crystal & space group & case & method & result \\
\hline
NaCl-type lithium hydride & - & uniaxial strain ε = -3% along [110] & MACE-MPA-0 (machine-learned potential) & lowest optical-branch frequency at the BZ center (negative for an imaginary mode) 627.9 cm-1 \\
Co4HfTaGe4 & Cmmm & - & MACE-MPA-0 (machine-learned potential) & lowest optical-branch frequency at the BZ center (negative for an imaginary mode) -45.05 cm-1 \\
Ni$_2$PtPd intermetallic & #47 & - & SevenNet-0 (machine-learned potential) & lowest optical-branch frequency at the BZ center (negative for an imaginary mode) 73.37 cm-1 \\
TiTaRu$_2$ intermetallic & #123 & with the lattice vectors of TiWRu$_2$ & r²SCAN & lowest optical-branch frequency at the BZ center (negative for an imaginary mode) 134.3 cm-1 \\
Cr$_2$CoTl intermetallic & #225 & - & SevenNet-l3i5 (machine-learned potential) & lowest optical-branch frequency at the BZ center (negative for an imaginary mode) -73.31 cm-1 \\
hcp Ni & P63/mmc & -2.4% biaxial strain in the (11-20) plane, other dimensions held & CHGNet 0.3.0 (machine-learned potential) & lowest optical-branch frequency at the BZ center (negative for an imaginary mode) 150.8 cm-1 \\
TiCO$_4$ & #186 & - & MACE-MPA-0+D3(BJ) (machine-learned potential) & lowest optical-branch frequency at the BZ center (negative for an imaginary mode) -125.8 cm-1 \\
BiNaPI & #160 & with the lattice vectors of AgBiPI & LDA & lowest optical-branch frequency at the BZ center (negative for an imaginary mode) 77.45 cm-1 \\
Al$_3$P$_2$As & #156 & - & LDA & lowest optical-branch frequency at the BZ center (negative for an imaginary mode) 78.16 cm-1 \\
MgCd6O7 & C2/m & - & MACE-MPA-0 (machine-learned potential) & lowest optical-branch frequency at the BZ center (negative for an imaginary mode) 77.15 cm-1 \\
cadmium cobalt germanide CdCo$_6$Ge$_6$ & #191 & - & PBE & lowest optical-branch frequency at the BZ center (negative for an imaginary mode) -107.9 cm-1 \\
Ge$_2$Bi$_2$Se$_2$Te$_3$ & #8 & - & PET-MAD-S 1.6 (machine-learned potential) & lowest optical-branch frequency at the BZ center (negative for an imaginary mode) -106.6 cm-1 \\
A-gadolinium oxide & - & uniaxial ε_[1$\bar{1}$00] = -4.5%, ε$_⊥$ = 0 & rigid-ion Morse (force field) & lowest optical-branch frequency at the BZ center (negative for an imaginary mode) 93.69 cm-1 \\
ordered In$_{0.2}$Al$_{0.8}$N & #166 & - & SevenNet-l3i5 (machine-learned potential) & lowest optical-branch frequency at the BZ center (negative for an imaginary mode) 101.3 cm-1 \\
rhenium molybdenum oxide ReMoO$_6$ & #123 & - & LDA & lowest optical-branch frequency at the BZ center (negative for an imaginary mode) 31.82 cm-1 \\
Sc2Pd3Al3 & P-4m2 & - & MACE-MPA-0 (machine-learned potential) & lowest optical-branch frequency at the BZ center (negative for an imaginary mode) 62.99 cm-1 \\
ordered In$_{0.5}$Ga$_{0.5}$Sb & #156 & - & PBE & lowest optical-branch frequency at the BZ center (negative for an imaginary mode) 34.12 cm-1 \\
2H-tungsten diselenide & - & - & rVV10 & lowest optical-branch frequency at the BZ center (negative for an imaginary mode) 20.92 cm-1 \\
Zn4Te3S & P-43m & -2.4% biaxial strain in the (001) plane, other dimensions held & PBEsol & lowest optical-branch frequency at the BZ center (negative for an imaginary mode) 50.22 cm-1 \\
MnIrAl$_2$ intermetallic & #123 & - & SevenNet-0 (machine-learned potential) & lowest optical-branch frequency at the BZ center (negative for an imaginary mode) 110.8 cm-1 \\
ordered Hg$_{0.5}$Zn$_{0.5}$O & #156 & - & PBEsol & lowest optical-branch frequency at the BZ center (negative for an imaginary mode) 29.70 cm-1 \\
NbSe2 & - & sheet, +2.4% biaxial strain in its plane & PBE & lowest optical-branch frequency at the BZ center (negative for an imaginary mode) 117.8 cm-1 \\
SrYbMg$_4$Bi$_4$ intermetallic & #12 & - & SevenNet-0 (machine-learned potential) & lowest optical-branch frequency at the BZ center (negative for an imaginary mode) 25.50 cm-1 \\
tungsten titanium silicide WTiSi$_2$ & #26 & - & PET-OMat-S (machine-learned potential) & lowest optical-branch frequency at the BZ center (negative for an imaginary mode) 100.8 cm-1 \\
bismuth arsenide (BiAs) & #160 & - & vdW-DF-C09 & lowest optical-branch frequency at the BZ center (negative for an imaginary mode) 100.2 cm-1 \\
rhombohedral germanium telluride & - & ε$_{biax}$ = +0.75% in the (0001) plane & PET-OMat-S (machine-learned potential) & lowest optical-branch frequency at the BZ center (negative for an imaginary mode) 92.14 cm-1 \\
ScYSi$_2$O$_7$ & #5 & uniaxial strain ε = +2% along [100] & PBEsol & lowest optical-branch frequency at the BZ center (negative for an imaginary mode) 117.8 cm-1; mean clamped-ion dielectric constant 3.471; n$_{avg}$ (long-wavelength limit, mean over directions) 1.863 \\
2H-germanium & - & under +3.6% shear between [11$\bar{2}$0] and [0001] & r²SCAN & lowest optical-branch frequency at the BZ center (negative for an imaginary mode) 54.48 cm-1 \\
lead zirconium tin oxide Pb$_2$ZrSnO$_6$ & #107 & - & PBE & lowest optical-branch frequency at the BZ center (negative for an imaginary mode) -77.66 cm-1 \\
yttrium orthoaluminate (YAlO$_3$) & #155 & - & MACE-MPA-0 (machine-learned potential) & lowest optical-branch frequency at the BZ center (negative for an imaginary mode) 129.2 cm-1 \\
NbRu$_{11}$ intermetallic & #155 & - & PET-MAD-S 1.6 (machine-learned potential) & lowest optical-branch frequency at the BZ center (negative for an imaginary mode) 109.5 cm-1 \\
tungsten disulfide (WS$_2$) & - & two-dimensional (2D) nanosheet & r²SCAN & lowest optical-branch frequency at the BZ center (negative for an imaginary mode) 295.1 cm-1 \\